Simulation summary

1. CaTiCl6 [R-3, #148]: DFT-LDA (remark: doubtful) electron band mass 2.16 mₑ
2. Ti6TaAl5 [P2/m, #10]: r2SCAN-L electronic DOS in a window of about ±0.4 eV centered on the Fermi energy 0.827 states/eV per atom
3. Zr2Hf2S7Se [Cm, #8], under 8 GPa: HSE first-shell Hf bond distance (max.) 2.624 Å, volume strain εV -12.66 %
4. BaPt3Cu2 [P6/mmm, #191], under uniaxial strain of +2.4% in the [0001] direction, other dimensions fixed: HSE computed E_gap 0.00 eV
5. LuVF6 [Fm-3m, #225]: GGA-PBEsol V/N 16.7 Å3/atom
6. BaMgTe2 [P4/mmm]: SCAN V/N 36.7 Å3/atom
7. TiMo3N4 [P2/m, #10], ε_biax = +4.5% in the (001) plane: PET-MAD-S 1.6 (machine-learned potential) V/N 10.5 Å3/atom
8. Cr5Si [Cmmm, #65]: GGA-PBEsol electronic DOS in a window of about ±0.2 eV centered on the Fermi energy 0.527 states/eV per atom